Calculated properties

Q: What does r2SCAN+rVV10 give for the reaction N-H* + Mo(NtBu)2(NMe2)2 → N-Mo(NtBu)2(NMe2)* + HNMe2 (Mo(NtBu)2(NMe2)2 = bis(tert-butylimido)bis(dimethylamido)molybdenum) at a full inhibitor layer of acetylacetone (enol) (bound by Hacac + NH2* → C5H7O2* + NH3; 3.4 per nm²), less one molecule per cell, on a-Si3N4 with an areal density of 4.3 per nm² for NH2 and 4.3 per nm² for NH (1.16 nm² cell) (remark: not checked against measurements; its edge-sharing tetrahedra may be unusually reactive; one patch of a glass that a learned potential made; the slab has a lower form)?
A: The reaction energy to the adsorbed products, relative to the separated reactants is 1.81 eV and the reaction energy between isolated reactants and isolated products is 1.42 eV.

Task: estimate the RPBE//rev-vdW-DF2 result for ring opening of adsorbed cyclo[C(CHC)CCCHCHCH] to CCHCHCHC(C)CHC* on Ru(10-11) (remark: not checked against measurements).
Answer: ΔE_rxn (species adsorbed separately) -0.36 eV

Q: What does ωB97M-V//r2SCAN+rVV10 give for the reaction O-H* + SiH(NMe2)3 → O-SiH(NMe2)2* + HNMe2 (SiH(NMe2)3 = tris(dimethylamino)silane) on methylated amorphous SiO2 as a model for SiOCH, with 2.8 Si–CH3 nm⁻² and 1.4 OH nm⁻² (1.45 nm² cell) (remark: not checked against measurements; one patch of a glass that a learned potential made; the gaseous product is hardly bound there; the slab may have a lower form)?
A: The reaction energy to the adsorbed products, relative to the separated reactants is -0.72 eV.

Q: What does rev-vdW-DF2 give for CH3OH* → CH2OH* + H* on Rh(111) precovered with 6.0 CO/nm² (1.01 nm² cell) (remark: not checked against measurements)?
A: The ΔE_rxn (species adsorbed separately) is 0.04 eV.

Q: What does RPBE//rev-vdW-DF2 give for the elementary step CHCHC* + * → CHC* + CH* on Mo(321) (remark: not checked against measurements)?
A: The ΔE_rxn (species adsorbed separately) is -0.14 eV.